Calculated properties

Within HSE06 hybrid DFT, a (010)-oriented Bi2La4AsN2 surface (C2/m) (6.2 Å film) (remark: doubtful: it includes the strain energy of another functional's geometry) is found to have a surface energy γ of 0.73 J/m². Within DFT (PBEsol), a (010)-oriented RuSc2GeSi surface (C2/m) (6.1 Å film) is found to have a surface energy γ of 2.10 J/m². Within HISS, the (11-20) surface of CaHfO3 (R-3) (8.3 Å film) (remark: doubtful: it includes the strain energy of another functional's geometry) is found to have a surface energy γ of 1.43 J/m². a (100)-oriented WTa10 surface (C2/m) (11.7 Å film) was studied in PET-MAD-S 1.6 (machine-learned potential), where its surface energy γ equals 2.94 J/m².